Simulation summary

formula & symmetry & theory & remark & mixing enthalpy with respect to P$\bar{6}$m2 Be$_3$Mg and P$\bar{6}$m2 Be$_3$Ga [meV per atom] \\
\hline
Be9MgGa2 & P-62m & DFT (PBEsol) & doubtful: the cell and its end members may not have kept one structure & -48.11 \\